gaseous AlMe(PH3), name: methyl(phosphine)aluminium
functional: binary-encounter-Bethe (BEB) theory on G0W0 levels//ωB97X-D3(BJ)
remark: not checked against measurements
total electron-impact ionization cross section at 50 eV: 12.9 Å²
total electron-impact ionization cross section at 70 eV: 12.7 Å²
total electron-impact ionization cross section at 100 eV: 11.7 Å²
total electron-impact ionization cross section at 200 eV: 8.49 Å²
total electron-impact ionization cross section at 500 eV: 4.67 Å²
total electron-impact ionization cross section at 1000 eV: 2.75 Å²

the aqueous cleavage of the W-O bond of WO2(OH)-OWO2OH (a cluster model of WO3) by two HF, 3 further explicit waters, etchant at 1 mol/L, its parts already together, a path on which the metal first binds the new group
functional: ωB97M-V/SMD//B3LYP-D4
remark: this method missed its lab check; the metal has fewer neighbors than in many solids, so may react far more easily than its film; the metal may hold too few waters; ωB97M-V's barriers on metals are below measured ones; forms with a further bridge, which can be much lower, were left out
Gibbs energy barrier at 25 °C (largest rise from the reactants or any minimum reached first): 55.3 kJ/mol
log10 of the Eyring rate per bond in s⁻¹ (25 °C, 1 mol/L of preassociated etchant): 3.1

bare Ta(110) surface, surface Ta atom (bonded to 10 Ta, and to As of the adsorbate; level with the adsorbate-free surface's top heavy atom) beside reacted AsH3 (split into As (on Ta) and 3 × H (on Ta)), adsorbate coverage of 0.81 per nm²
functional: r²SCAN ΔSCF on r²SCAN+rVV10 geometries
remark: its lab check passed, but had no case like this; other products may be lower
core-level Ta 4f7/2 binding energy (from the Fermi level, calibrated to one measured line): 21.82 eV
core-level Ta 4f7/2 binding-energy shift (relative to the substrate's own line): 0.25 eV
initial-state part of the Ta 4f7/2 shift (relative to the substrate's own line): 0.29 eV
final-state (screening) part of the Ta 4f7/2 shift (relative to the substrate's own line): -0.04 eV

GaN, germanium substituting for gallium next to manganese substituting for gallium, charge 0, spin 5/2, about C1 symmetry, nucleus: Ga with 4 N at 1.89 to 2.01 Å, 3.18 Å from the atom with the most spin
functional: PBEsol on HSE06 geometries
remark: the isotropic part lacks core polarization
isotropic ⁶⁹Ga hyperfine coupling a: 13.9 MHz
axial ⁶⁹Ga hyperfine coupling b (A∥ = a + 2b): 0.58 MHz

Ti(OH)2Br2···H2O precursor complex on the gas-phase protolysis pathway to Ti(OH)3Br + HBr, multiplicity = 1
functional: ωB97M-V//ωB97X-D3(BJ)
remark: not checked against measurements
enthalpy at 298 K relative to the separated reactants: -41.9 kJ/mol

single SnSe sheet adopting the SnS crystal structure, at -2% strain along the zigzag axis with the other axis held, in a form that is relaxed from a start with the two planes slid opposite ways, and the metals close together between the chalcogens, on the polar form's lattice
functional: LDA
remark: not checked against measurements; it has no polar well
energy relative to the polar form: 302.04 meV per 4-atom cell

YAG (Y3Al5O12) (space group Ia-3d), Cu on Y's site
functional: HSE06
remark: this method missed its lab check on levels
emission width at 300 K (hole capture at charge -2): 0.71 eV

GaAs, cobalt in an interstitial position, charge +1, spin 1, about Td symmetry, nucleus: As with 4 Ga at 2.45 to 2.46 Å, 6.34 Å from the atom with the most spin, mean of 24 alike
functional: DD-PBE0 on HSE06 geometries
quadrupole coupling eQVzz/h of ⁷⁵As: 3.50 MHz
net spin on the atom (in its Voronoi cell): 0.002 electrons

Rh (space group No. 225), kink in a close-packed, triangular-microfaceted step of type B bounding the (111) terrace, using the kinked (17 19 9) surface without reconstruction, kink separation 12.0 Å, terraces of width 7.7 Å
functional: r²SCAN+rVV10 on rescaled PBEsol geometries
remark: this method missed its lab check; run without spin, though a magnetic state lies lower
kink formation energy: 284 meV
mean distance between thermal kinks (estimated at 25 °C for independent kinks): 8500 nm
mean distance between thermal kinks (estimated at 200 °C for independent kinks): 140 nm
mean distance between thermal kinks (estimated at 400 °C for independent kinks): 18 nm

ordered Hf0.5Zr0.5O2 (space group No. 7), aluminum substituting for zirconium next to hydrogen in an interstitial position, polar orthorhombic phase, Hf and Zr in alternate (001) planes, charge +1, spin 1/2, about C1 symmetry, nucleus: Hf with 7 O at 2.05 to 2.27 Å, 2.11 Å from the atom with the most spin
functional: PBEsol on HSE06 geometries
remark: a lower, rearranged state exists
net spin on the atom (in its Voronoi cell): -0.006 electrons

bilayer of a-Al2O3 on top of a-In3GaZn2O8, Al atom (bonded to 5 O at 1.73 to 2.01 Å; 3.6 Å from the defect's centre; 2.1 Å into the amorphous Al2O3 from the interface) at an O vacancy with added S (charge +6; 1.1 Å into the amorphous In3GaZn2O8 from the interface) in a stack
functional: HSE06
remark: one small model of the interface; includes a wider rearrangement of the stack; an unsure alignment; atoms move off their sites; the passivant doesn't stay bonded at the defect
intrinsic-atomic-orbital (IAO) charge of Al (ground state): 1.35 e

amorphous In-Ga-Zn-O (In:Ga:Zn = 1:1:2), Ga atom (with a share of the trapped electrons; neighbours O at 1.86, 1.89 and 1.94 Å; nearest metal Ga at 2.48 Å; 1.39 Å from the defect) at an O vacancy with one H 2.1 Å away (charge -1; as H on metal; the missing O was bonded to 2 Ga and 1 Zn; the metals nearest to the vacant site are Ga at 1.4 Å, Ga at 1.4 Å, Zn at 2.1 Å, In at 3.1 Å and Zn at 3.1 Å)
functional: HSE06 ΔSCF on r²SCAN geometries
remark: not checked against measurements; a learned potential made the glass; metals trap two of the electrons, and in HSE06 such forms are almost never as stable as charge +1; without the cell's charged background, about 0.2 eV higher per unit of positive charge
core-level Ga 2p binding-energy shift (relative to its element's mean in the defect-free film): -0.66 eV